DFT results

Crystal & Space group & Case & Theory & Remark & Result \\
\hline
4H-SiC & P63mc & Be on Si's site next to interstitial O, 4H polytype, charge -2, Cs symmetry, local vibrational mode: the 3rd highest of 5, mostly of atoms other than the defect's O and Be, in a phonon gap & PBEsol at r²SCAN's lattice & its lab check passed, but had no case like this & harmonic frequency 686 1/cm \\
ScPtZn & Cmcm & r2SCAN structure, axes a < c < b & DFT-r2SCAN & - & average Fermi velocity 6.68 ×10⁵ m/s \\
Si(100)-(2×1), with one OH and one H on each dimer, and every OH on the same side of the row & - & N atom (in C8H25N4Zr; bonded to 2 C and Zr; one of 3 alike) of reacted Zr(NMe2)4 (turned into C8H25N4Zr (with H from the slab, on O)), coverage 0.85 per nm² & PBEsol ΔSCF on r²SCAN+rVV10 geometries & not checked against measurements; other products may be lower & binding-energy shift of the N 1s photoelectron peak relative to the N site bonded to 2 C and Zr in the gas-phase TDMAZ precursor -0.51 eV \\
Ru(CH2CHCHCH2)(PhEt) adsorbed on Ru(0001) & - & PhEt: ethylbenzene & detailed balance with unit sticking on r²SCAN+rVV10//rev-vdW-DF2 & the same calculation in rev-vdW-DF2 missed its lab check on binding energies & log10(k$_{des}$/s⁻¹) at 200 °C -23.7; log10(k$_{des}$/s⁻¹) at 300 °C -16.3; log10(k$_{des}$/s⁻¹) at 400 °C -11.2 \\
vacancy-compensated Cr-doped Pca2₁ Hf$_{0.5}$Zr$_{0.5}$O$_2$, Cr on 12.5% of cation sites and vacancies on 3.12% of O sites & - & at zero stress, single quasirandom Hf$_{14}$Zr$_{14}$Cr$_4$O$_{62}$ supercell without domain walls, tensor axes: 1 long axis, 3 along P (P = 0 in fluorite) & DFT-PBEsol & not checked against measurements & piezoelectric constant e$_{33}$ -1.91 C m⁻²; piezoelectric constant e$_{31}$ -1.22 C m⁻²; piezoelectric constant e$_{32}$ -1.32 C m⁻²; piezoelectric constant e$_{15}$ -0.13 C m⁻²; piezoelectric constant e$_{24}$ 0.56 C m⁻² \\
gaseous SnCl4(PMe3)⁻ & - & doublet, anion of: tetrachloro(trimethylphosphine)tin & ωB97X-D3(BJ) & - & Hirshfeld spin population of coordinated trimethylphosphine 0.01 \\
bixbyite In2O3 & Ia-3 & F on O's site next to Mg on In's site, charge +1, spin 1/2, on the In site with 6 O at a mean 2.18 Å, about C1 symmetry, nucleus: In with 5 O at 2.08 to 2.19 Å, 2.57 Å from the atom with the most spin & DFT-HSE06 & the isotropic part lacks core polarization & principal ¹¹⁵In hyperfine coupling constant of smallest magnitude -223 MHz; principal ¹¹⁵In hyperfine coupling constant of intermediate magnitude -226 MHz; largest-magnitude principal component of the indium-115 hyperfine interaction -227 MHz \\
vacancy of P in free-standing monolayer phosphorene & - & - & r²SCAN+rVV10 & such values missed their lab check & charge-state transition level (0/−) referenced to the VBM 0.78 eV; charge-state transition level (0/−) under the CBM 0.26 eV; (0/-1) charge transition level relative to the vacuum level -4.42 eV \\
low-density a-InGaZnO$_4$ (ρ = 4.75 g/cm³) & - & Zn atom (bonded to 4 O; 3.13 Å from the defect) at an O vacancy holding one H (charge +1; as H on metal; the missing O was bonded to 1 In, 1 Ga and 2 Zn; nearest metals Zn at 1.7 Å, Zn at 1.9 Å, Ga at 2.2 Å, In at 2.5 Å and Zn at 3.1 Å) & DFT-r2SCAN & not checked against measurements; a learned potential made the glass; without the cell's charged background, about 0.2 eV higher per unit of positive charge; with the core hole its sign may differ & initial-state Zn 1s binding energy relative to the average for zinc in the defect-free film 0.50 eV; initial-state Zn 1s core-level shift (CLS) from the same atom's binding energy in the pristine structure -0.10 eV \\
interstitial H in amorphous In-Ga-Zn oxide (In:Ga:Zn = 3:1:1) & - & 168-atom sample no. 5, Fermi level at the conduction band minimum, against ½H2 & DFT-r2SCAN & a learned potential made the glass; not checked against measurements & lowest defect formation energy over all sites, charge state +1 -1.34 eV; defect formation energy at the lowest-energy site (q = -1, only the hydride counted for q = -1) 0.90 eV \\
N on O's site in amorphous In-Ga-Zn oxide (In:Ga:Zn = 2:1:1) & - & at an O site originally bonded to In at 2.02 Å, In at 2.06 Å, In at 2.12 Å & DFT-r2SCAN & a learned potential made the glass; not checked against measurements, and a related check on crystals missed; the RPA puts such levels lower in energy; one site in one model & charge-state transition level (+/−) under the CBM 0.29 eV \\
loss of the acac ligand from Al(acac)(CH$_3$)* yielding Al(CH$_3$)* + acac* on the Al/Rh termination of RhAl(110) & - & acac: acetylacetonate & optB88-vdW//rev-vdW-DF2 & the same calculation in rev-vdW-DF2 missed its lab check & forward barrier E$_a$,fwd, referenced to the adsorbed reactant 1.37 eV \\
gaseous SiH2(PH3) & - & name: dihydrido(phosphine)silicon & CCSD(T)//ωB97X-D3(BJ) & not checked against measurements & vertical IP 8.08 eV; IP_ad 7.41 eV; adiabatic EA 0.10 eV; vertical photodetachment energy of the anion 0.80 eV \\
the reaction CH2C(CH2)N* → CH2C(CH)N* + H* on Si-terminated TaSi2(10-12) & - & - & r²SCAN+rVV10//rev-vdW-DF2 & the same calculation in rev-vdW-DF2 missed its lab check; the surface itself rearranges & forward barrier E$_a$,fwd, referenced to the adsorbed reactant 1.03 eV \\
Al3Sc & Pm-3m & interstitial O & DFT-r2SCAN & - & Ω$_{rel}$ (supercell size: 216 sites) 12.0 Å³; separation between the defect atom and its nearest Al neighbour 1.82 Å; QTAIM charge of the O defect atom -1.87 e \\
free-standing (10-10) film of 3 cation layers cut from hexagonal (P-3m1) La2O3 & - & bare slab, Miller indices for a 3.9 × 3.9 × 6.1 Å cell & r²SCAN+rVV10 & not checked against measurements & mean nearest-neighbor cation–anion distance in cation layer 1 from the surface (two-face average) 2.380 Å; mean nearest-neighbor cation–anion distance in cation layer 2 from the surface (two-face average) 2.442 Å \\
YZn$_{12}$ & I4/mmm, #139 & after r2SCAN structural relaxation & LAK + Boltzmann transport with a constant mean free path & not checked against measurements & relative resistivity change in a transverse magnetic field (orbital effect, averaged over three axes, B times mean free path of 100 T nm) 3.0 %; relative resistivity change in a transverse magnetic field (orbital effect, averaged over three axes, B times mean free path of 1000 T nm) 73 %; longitudinal Lorentz-force magnetoresistance Δρ/ρ$_0$ (three-axis mean, B × mean free path = 100 T nm) 1.9 %; longitudinal Lorentz-force magnetoresistance Δρ/ρ$_0$ (three-axis mean, B × mean free path = 1000 T nm) 31 % \\
gas-phase reaction Al(iBu)Cl2 → AlHCl2 + Me2C=CH2 & - & - & ωB97M(2)//PBE0-D3(BJ) & not checked against measurements & heat of reaction at 298 K (ΔH, negative if exothermic) 114.5 kJ mol⁻¹ \\
Si$_{0.5}$Ge$_{0.5}$(100)-(2×1) with its dimer atoms each bearing one H & - & etch step (*Ge)(*GeH)(*Si)SiH + HF(g) → (*Ge)(*GeH)(*Si)SiF + H2(g) (HF replacing H), one Si at the site coordinated before the step to H at 1.49 Å, Si at 2.36 Å and Ge at 2.40 and 2.45 Å, 1.22 nm² simulation cell & transition-state theory on r²SCAN+rVV10 & this method missed its lab check on barriers; one random arrangement of the alloy & common logarithm of the reaction frequency per free site in s⁻¹ at 25 °C, gas supplied at 1 Torr -14.0; common logarithm of the reaction frequency per free site in s⁻¹ at 250 °C, gas supplied at 1 Torr -6.6; common logarithm of the reaction frequency per free site in s⁻¹ at 600 °C, gas supplied at 1 Torr -2.5; base-10 logarithm of the forward rate constant in s⁻¹ at 25 °C, with the adsorbed state as the initial state -8.5; base-10 logarithm of the forward rate constant in s⁻¹ at 250 °C, with the adsorbed state as the initial state 0.3 \\
formation of [VO$_2$F$_2$]⁻ from [VOF$_2$(OH)(H$_2$O)$_2$] in aqueous solution with release of 2 H$_2$O and one H⁺ & - & - & PBE0-D3(BJ)/SMD//B3LYP-D4 with no outer waters and a literature proton hydration energy & the same calculation in ωB97M-V/SMD missed its lab check; the method's mean absolute error on like measurements is 4.1 log units & acid dissociation constant (pKa) at 25 °C -5.4 \\
Si-Si oxidation in SiH$_2$(OH)-Si(SiH$_3$)(GeH$_3$)$_2$ (SiGe model cluster) by H$_2$O$_2$(aq) & - & 3 additional explicit waters, etchant concentration 1 mol L⁻¹, via a stepwise oxidation mechanism, not the lowest route located & r²SCAN-D4/SMD//B3LYP-D4 & this method missed its lab check & activation free energy at 25 °C (largest rise from the reactants or any earlier minimum) 59.2 kJ mol⁻¹ \\
β-Si3N4(0001) with 6.0 NH2 and 6.0 NH per nm² & - & band of the Si-N stretch of NH bonded to Hf and Si (mixed with the motion of the slab's own bonds; one mode per cell) at the reacting site after the step N-H* + Hf(MeCp)2Me(OMe) → N-Hf(MeCp)2(OMe)* + CH4, 1.5 nm² cell & rev-vdW-DF2 & not checked against measurements; the product may have lower forms & IR intensity per cell with the field normal to the surface 83 km/mol \\
the Ti-terminated rock-salt TiN(111) / bcc Mo(110) junction & - & listed from the bottom up, matched at 9:10 surface cells, strained by up to 0.7%, close-packed rows parallel & RPBE & the same calculation in r2SCAN missed its lab check; an idealized interface & work of adhesion W$_{ad}$ of the TiN (lower)/Mo (upper) interface 4.46 J/m² \\
α-quartz O$_2$Si & P3$_2$21, #154 & $\mathrm{C_{Si}}$, charge 0, C2 symmetry, local vibrational mode: the 4th highest of 6, in a phonon gap & DFT-r2SCAN & its lab check passed, but had no case like this & harmonic frequency 950 1/cm; vibrational frequency in the harmonic approximation with the defect's C labelled as ¹³C rather than ¹²C 936 1/cm \\
gas-phase ligand-exchange reaction AlCl3 + Si2H6 → AlHCl2 + SiH3SiH2Cl & - & - & ωB97M-V//ωB97X-D3(BJ) & not checked against measurements & activation enthalpy ΔH‡ at 298 K for the singlet pathway from isolated reactants 61.7 kJ mol⁻¹ \\
aqueous [NbOF(OH)3(H2O)]⁻ & - & distorted octahedral, singlet & ωB97M-V/SMD//B3LYP-D4 with no outer waters & - & intrinsic atomic orbital (IAO) charge of the Nb atom 1.84 e; intrinsic atomic orbital (IAO) partial charge of the F ligand -0.63 e; average intrinsic atomic orbital (IAO) charge per OH ligand -0.51 e; IAO atomic charge of the oxido ligand -0.77 e; IAO fragment charge of coordinated H2O 0.09 e; most positive IAO partial charge among the hydrogen atoms 0.423 e \\
vacancy-compensated Sc-doped Pca2₁ Hf$_{0.5}$Zr$_{0.5}$O$_2$, Sc on 6.25% of cation sites and vacancies on 1.56% of O sites & - & biaxially strained (-3%) (111) film, single Hf$_{15}$Zr$_{15}$Sc$_2$O$_{63}$ SQS, coherent polarization reversal, O-crossing path through Pbcm (cation planes traversed) & DFT-r2SCAN & not checked against measurements & polarization reversal barrier 141.0 meV per formula unit; energy of the polarization-reversed state with respect to the starting state, for a fixed dopant arrangement 10.4 meV per formula unit; spontaneous polarization P$_s$ (half the switched charge along c) 71.4 μC/cm2 \\
BN & F$\bar{4}$3m, #216 & $\mathrm{Na_{B}}$ & r²SCAN with HSE06 band edges + a polaron self-interaction correction & - & ZPL position for electron capture by a center of charge -1 2.94 eV; Franck–Condon relaxation energy on electron trapping by the -1 charge state 0.63 eV; ⟨ħω⟩ (e⁻ capture, initial q = -1) 129 meV; lower limit of the Huang-Rhys parameter for electron capture at q = -1 4.8; classical activation energy for non-radiative electron capture by a centre of charge -1 2.13 eV; emission FWHM at room temperature for electron capture in charge state -1 0.67 eV \\
amorphous In-Ga-Zn-O (In:Ga:Zn = 3:1:2) & - & Ga atom (bonded to 4 O; 3.37 Å from the defect) at interstitial H (charge +1; as a hydroxyl; nearest metals Zn at 2.4 Å, In at 2.7 Å, In at 2.7 Å, In at 2.7 Å and Ga at 3.4 Å) & DFT-r2SCAN & such values missed their lab check; a learned potential made the glass & ⁷¹Ga quadrupole coupling constant (C_Q) -12.8 MHz; electric field gradient asymmetry parameter 0.28 \\
In(CH3)3 on bare Al(111) & - & undissociated, 0.91 molecules/nm² & vdW-DF2 & the same calculation in r2SCAN+rVV10 missed its lab check; at best metastable, as a reacted form is lower in r2SCAN+rVV10 & E$_{ad}$ (negative values indicate attraction to the surface) -0.57 eV \\
neutral Cr atom interacting with a neutral Sr atom in vacuum & - & lowest-lying state found, classical elastic scattering, repulsive part of the interaction, vs. relative kinetic energy & scalar-relativistic CCSD(T) & not checked against measurements; less sure, as one determinant describes the pair poorly & diffusion cross-section Q⁽¹⁾ at E = 100 eV 3.93 Å²; diffusion cross-section Q⁽¹⁾ at E = 300 eV 2.43 Å²; diffusion cross-section Q⁽¹⁾ at E = 1000 eV 1.31 Å²; diffusion cross-section Q⁽¹⁾ at E = 3000 eV 0.651 Å² \\
gaseous NiO2 & - & name: nickel dioxide & r²SCAN-D4//ωB97X-D3(BJ) & a ground state's spin is unsure & IP_ad 10.45 eV \\